Simulation summary

Within r2SCAN meta-GGA, AgCu2InF8 (space group I-4) is found to have a magnetisation μ0M of 0.16 T.